Crystal  Symmetry  Case  Functional  Remark  Defect formation enthalpy ΔH_f [eV]
VMoSTe3  P3m1  neutral Te vacancy (site 1 of 3), 24-atom cell, from the pure elements  MACE-MPA-0 (machine-learned potential)  doubtful: it includes the strain energy of another functional's geometry  0.91
CsYO2  P63/mmc  neutral oxygen interstitial (O_i), supercell size: 32 atoms, reference: pure elements  PBEsol  -  0.53
Li4Na2HgPb  P4/mmm  neutral sodium antisite on the lead site (Na_Pb), supercell size: 32 atoms, reference: pure elements  PBE  doubtful: it includes the strain energy of another functional's geometry  1.47
SnPt2Se6  P-3m1  neutral tin monovacancy (V_Sn), supercell size: 36 atoms, reference: pure elements  LDA  doubtful: it includes the strain energy of another functional's geometry  3.81
ScPb2TaO6  Amm2  neutral oxygen interstitial (O_i), supercell size: 30 atoms, reference: pure elements  MACE-MPA-0 (machine-learned potential)  -  0.70
InGa3O6  Cm  neutral oxygen monovacancy (V_O) (site 6 of 6), supercell size: 30 atoms, reference: pure elements  MACE-MPA-0 (machine-learned potential)  -  4.71
O3-NaRhO2  R-3m  neutral O vacancy, 28-atom cell, from the pure elements  PBE  doubtful: it includes the strain energy of another functional's geometry  2.86
MoGeSi  I4mm  neutral germanium monovacancy (V_Ge), supercell size: 27 atoms, reference: pure elements  MACE-MPA-0 (machine-learned potential)  -  1.47
willemite-II Si3N4  I-43d  neutral silicon monovacancy (V_Si), in the nitrogen-rich limit, using a cell of 28 atoms  PET-OMat-S (machine-learned potential)  -  7.61
Hf2Zr3N5  C2/m  neutral hydrogen at an interstitial site (H_i), supercell size: 30 atoms, reference: pure elements  SevenNet-0 (machine-learned potential)  -  0.77
CsNaH2O2  Pm  neutral Na interstitial, 48-atom cell, from the pure elements  MS2  doubtful: it includes the strain energy of another functional's geometry  0.40
Ru2CoNi3Al6  Cmmm  neutral aluminum antisite on the nickel site (Al_Ni) (8-fold site), supercell size: 36 atoms, reference: pure elements  PBE  -  1.42
W2MoSi6  C2/m  neutral silicon monovacancy (V_Si) (next to 2 Mo, 5 Si and 3 W), supercell size: 27 atoms, reference: pure elements  r2SCAN  -  2.86
Zn2SSe  P-4m2  neutral copper at an interstitial site (Cu_i), supercell size: 32 atoms, reference: pure elements  SevenNet-l3i5 (machine-learned potential)  -  1.22
GeSb2Te4  -  neutral tellurium antisite on the antimony site (Te_Sb) (site 2 of 2) in a sheet, supercell size: 28 atoms, reference: pure elements  LDA  doubtful: it includes the strain energy of another functional's geometry  0.93
MgZn2Se3  P3m1  neutral magnesium interstitial (Mg_i), supercell size: 24 atoms, reference: pure elements  r2SCAN  -  1.87